Computed values

H|Si1Ge1|CN at +2% strain with 20×10¹² electrons per cm² was studied in LDA (charged gate), where its Stark contribution to the band-gap shift equals -35 meV.